an isolated neutral O–Au atom pair (lowest electronic state found, positive if the Au end is positive) was studied in scalar-relativistic r2SCAN, where its dipole moment (1.8 Å apart) equals 2.93 D.

gaseous AuI2 (name: gold diiodide) was studied in ωB97M-V without VV10//ωB97X-D3(BJ), where its dipole moment equals 0.00 D.

Within PBE0-D3(BJ), gaseous MoO2 is found to have a dipole moment of 4.49 D, a HOMO energy of -6.67 eV, a calculated HOMO-LUMO gap of 3.11 eV, a zero-point energy of 13.7 kJ/mol, a standard entropy at 298 K of 276 J/(mol K) and a harmonic wavenumber of the strongest infrared band of 961 cm-1.

gaseous InCl3(NMe3) was studied in PBE0-D3(BJ), where its dipole moment equals 6.26 D, its HOMO energy equals -8.65 eV, its calculated HOMO-LUMO gap equals 7.08 eV, its zero-point energy equals 333.5 kJ/mol, its standard entropy at 298 K equals 457 J/(mol K) and its harmonic wavenumber of the strongest infrared band equals 365 cm-1.

an isolated neutral Mg–V atom pair (lowest electronic state found, positive if the V end is positive) was studied in scalar-relativistic r2SCAN, where its dipole moment (1.6 Å apart) equals 1.51 D, its dipole moment (1.8 Å apart) equals 1.99 D, its dipole moment (2 Å apart) equals 1.99 D, its dipole moment (2.2 Å apart) equals 0.72 D, its dipole moment (2.4 Å apart) equals 0.80 D and its dipole moment (2.6 Å apart) equals 0.84 D.

gaseous SiMe3(NHEt) was studied in PBE0-D3(BJ), where its dipole moment equals 0.50 D, its HOMO energy equals -6.35 eV, its calculated HOMO-LUMO gap equals 6.10 eV, its zero-point energy equals 507.8 kJ/mol, its standard entropy at 298 K equals 438 J/(mol K) and its harmonic wavenumber of the strongest infrared band equals 853 cm-1.

gaseous SnH3(OiPr) was studied in PBE0-D3(BJ), where its dipole moment equals 1.26 D, its HOMO energy equals -7.44 eV, its calculated HOMO-LUMO gap equals 7.00 eV, its zero-point energy equals 309.3 kJ/mol, its standard entropy at 298 K equals 380 J/(mol K) and its harmonic wavenumber of the strongest infrared band equals 1933 cm-1.

Within ωB97X-D3(BJ), gaseous Mo(OOSi(OSiH3)3)(OH)Cl4 is found to have a dipole moment of 3.24 D.

gaseous Ga(hfac)3 (from the crystal with space group P21/c, 4 formula units per primitive cell, hypothetical packing copied from the Cr analogue) was studied in rev-vdW-DF2, where its dipole moment equals 0.17 D, its lowest harmonic wavenumber equals 4 cm-1 and its mean Ga-O bond length equals 1.975 Å.

gaseous RuS2 (name: ruthenium disulfide) was studied in ωB97M-V without VV10//ωB97X-D3(BJ) (remark: a ground state's spin is unsure), where its dipole moment equals 1.92 D.

gaseous AsH(CF3) (name: hydrido(trifluoromethyl)arsenic) was studied in ωB97M-V without VV10//ωB97X-D3(BJ), where its dipole moment equals 1.99 D.

Within rev-vdW-DF2, gaseous Cu(C13H17N2)2 (C13H17N2 has SMILES CCN=C(C)C=C([N-]C)c1ccccc1) (from the crystal with space group P-1, 2 formula units per primitive cell) is found to have a dipole moment of 0.44 D and a mean Cu-N bond length of 1.954 Å.

gaseous SiCl3(dmae) (name: trichloro(2-dimethylaminoethoxy)silane) was studied in ωB97M-V without VV10//ωB97X-D3(BJ), where its dipole moment equals 3.73 D.

Within ωB97M-V without VV10//ωB97X-D3(BJ), gaseous SeHBr (name: bromohydridoselenium) is found to have a dipole moment of 1.16 D.

gaseous IrMe (name: methyliridium) was studied in ωB97M-V without VV10//ωB97X-D3(BJ), where its dipole moment equals 0.58 D.

gaseous BH2(SiH3) (name: (silyl)borane) was studied in ωB97M-V without VV10//ωB97X-D3(BJ), where its dipole moment equals 0.37 D.

gaseous InMe2(hfac) (hfac: hexafluoroacetylacetonato) was studied in PBE0-D3(BJ), where its dipole moment equals 2.37 D, its HOMO energy equals -7.58 eV, its calculated HOMO-LUMO gap equals 4.89 eV, its zero-point energy equals 362.8 kJ/mol, its standard entropy at 298 K equals 598 J/(mol K) and its harmonic wavenumber of the strongest infrared band equals 1718 cm-1.

gaseous TaCl4(OH) (name: tetrachloro(hydroxo)tantalum) was studied in ωB97M-V without VV10//ωB97X-D3(BJ), where its dipole moment equals 1.58 D.

Within ωB97M-V without VV10//ωB97X-D3(BJ), gaseous FeCl(CO)3 (name: tricarbonylchloroiron) (remark: a ground state's spin is unsure) is found to have a dipole moment of 3.21 D.

Within ωB97X-D3(BJ), gaseous W(SiF(OSiH3)2)F5 is found to have a dipole moment of 2.04 D.

Within ωB97M-V without VV10//ωB97X-D3(BJ), gaseous Mo(NtBu)F (name: (tert-butylimido)fluoromolybdenum) is found to have a dipole moment of 2.85 D.

gaseous Mo(CH3O)F5 was studied in ωB97X-D3(BJ), where its dipole moment equals 4.69 D.

Within scalar-relativistic r2SCAN, an isolated neutral N–Ge atom pair (lowest electronic state found, positive if the Ge end is positive) is found to have a dipole moment (0.125 Å apart) of 2.97 D, a dipole moment (0.15 Å apart) of 2.58 D, a dipole moment (0.2 Å apart) of 1.50 D, a dipole moment (0.25 Å apart) of -1.68 D, a dipole moment (0.3 Å apart) of -0.62 D and a dipole moment (0.35 Å apart) of 2.20 D.

gaseous ZrMe3 (name: trimethylzirconium) was studied in ωB97M-V without VV10//ωB97X-D3(BJ), where its dipole moment equals 0.95 D.

Within PBE0-D3(BJ), gaseous Mo(NtBu)2F2 is found to have a dipole moment of 3.92 D, a HOMO energy of -7.20 eV, a calculated HOMO-LUMO gap of 5.70 eV, a zero-point energy of 677.7 kJ/mol, a standard entropy at 298 K of 545 J/(mol K) and a harmonic wavenumber of the strongest infrared band of 1273 cm-1.

Within ωB97M-V without VV10//ωB97X-D3(BJ), gaseous SnCl2I2 (name: dichlorodiiodotin) is found to have a dipole moment of 1.43 D.

Within scalar-relativistic r2SCAN, an isolated pair of neutral He and O atoms (lowest electronic state found, positive if the O end is positive) is found to have a dipole moment (2 Å apart) of -0.10 D, a dipole moment (2.2 Å apart) of -0.06 D and a dipole moment (2.4 Å apart) of -0.03 D.

gaseous Hf(N(SiH3)2)(CH3O)(MeCp)2 was studied in ωB97X-D3(BJ), where its dipole moment equals 3.09 D.

Within ωB97M-V without VV10//ωB97X-D3(BJ), gaseous PH2(SiMe3) (name: (trimethylsilyl)phosphine) is found to have a dipole moment of 1.44 D.

gaseous Fe(allyl) (name: (allyl)iron) was studied in ωB97M-V without VV10//ωB97X-D3(BJ) (remark: a ground state's spin is unsure), where its dipole moment equals 1.07 D.

Within ωB97X-D3(BJ), gaseous BH2CH3 is found to have a dipole moment of 0.71 D.

Within PBE0-D3(BJ), gaseous MnI(CO)5 is found to have a dipole moment of 2.76 D, a HOMO energy of -6.99 eV, a calculated HOMO-LUMO gap of 4.75 eV, a zero-point energy of 117.5 kJ/mol, a standard entropy at 298 K of 476 J/(mol K) and a harmonic wavenumber of the strongest infrared band of 2151 cm-1.